DFT results

With rev-vdW-DF2, we obtain for alpha-NaFeO2-type SrHfN2 (space group R-3m) a calculated energy gap of 0.24 eV.
Calculations on Be2Cd3Se5 (space group R3m) with TASK yield a hole conductivity effective mass (directional harmonic mean) of 0.453 m_0.
With r2SCAN, we obtain for AgYSr₂S₄ (space group P2/m) a hole conductivity effective mass (directional harmonic mean) of 0.626 m_0.
With PBEsol, we obtain for ZrLiNO (space group P-6m2) a minimum optical phonon frequency ω_min at the Γ point (imaginary modes negative) of 228.9 cm-1, an average high-frequency dielectric constant of 5.706 and a mean long-wavelength refractive index of 2.389.
With r2SCAN, we obtain for ZrTaCGe (space group P-6m2) a volume per atom of 15.2 Å^3/atom.
Calculations on chalcopyrite AlAgS₂ (biaxially strained by +2.4% in the (110) plane, cell otherwise fixed) with r2SCAN yield a mean distance to the closest neighbouring atom of 2.361 angstrom, a minimum first-shell distance around Ag of 2.602 angstrom and a largest Ag–ligand distance in the first coordination shell of 2.627 angstrom.
Calculations on Ga₆Se₅S (space group P3m1) (uniaxial strain ε = +2.4% along [1-100]) with PET-OMAD-S+D3(BJ) (machine-learned potential) yield an E_strained − E_unstrained of 3.490 meV per atom and a uniaxial stress (tension positive) of 2.047 GPa.
With PBEsol, we obtain for γ-MoC (space group P-6m2) (+1% biaxial strain in the (10-10) plane) a volume per atom of 10.3 Å^3/atom.
With SCAN+rVV10, we obtain for NbCu5 (space group F-43m) (on the lattice of ZrCu5) a D(E) averaged from about 0.2 eV below to about 0.2 eV above EF of 0.470 states/eV per atom.
With PBEsol, we obtain for La2Pt2SbP (space group P3m1) a D(E) averaged from about 0.2 eV below to about 0.2 eV above EF of 0.415 states/eV per atom, a modulus of rigidity (Hill average) of 37.47 GPa, a Hill-averaged Young's modulus of 100.5 GPa, an elastic stiffness c11 of 187.4 GPa, an elastic stiffness c12 of 115.7 GPa and an elastic stiffness c13 of 74.35 GPa.
With r2SCAN, we obtain for ordered Mg₀.₂₅Cd₀.₇₅Se₀.₂₅S₀.₂₅Te₀.₅ (space group Pm) a minimum optical phonon frequency ω_min at the Γ point (imaginary modes negative) of 32.77 cm-1.
With WC, we obtain for Cu₂AuPSe₄ (space group I-42m) an E_form of -0.07 eV/atom.